Computed values

compound  system  theory  total spin population on the Al atoms [electrons]  total spin population on the N atoms [electrons]  total spin population on the Pd atoms [electrons]
aluminum nitride (AlN)  palladium replacing aluminum, +1 charge state, spin-1, near-C_3v symmetry  DD-PBE0 on HSE06 geometries  0.07  1.14  0.79